Simulation summary

| formula | case | method | remark | result |
|---|---|---|---|---|
| an O vacancy near the interface of SiO2 on the polar faces of 4H-SiC | 3.5 Å into the amorphous SiO2 from interface 1, the Si face, (0001), of 4H-SiC against SiO2, total charge 0, reaction: Si-Si + NH3 → Si-NH2 + H-Si | RPBE | one path at one site in one model; the bonds that change differ from those named; more than one step, with one saddle converged; not checked against measurements | apparent activation energy relative to the separated neutral site and gas-phase NH3 4.00 eV |
| the reaction Ta(CH3)3Cl2* → Ta(CH3)3Cl* + Cl* on Al-terminated Al3Ta(110) precovered with 7.2 Cl per nm² | 1.4 nm² cell | optB88-vdW//rev-vdW-DF2 | the same calculation in rev-vdW-DF2 missed its lab check on clean surfaces' barriers; the surface itself rearranges; the layer rearranges into a lower form than its reference; the layer has a lower arrangement that the search missed; the barrier may be far too high, as the path may not begin at the reactant's lowest pose; counts from the reactant's rearranged layer; may include a further rebuilding of the surface; only an estimate, as no saddle converged | energy barrier for the surface reaction from the adsorbed initial state 1.88 eV |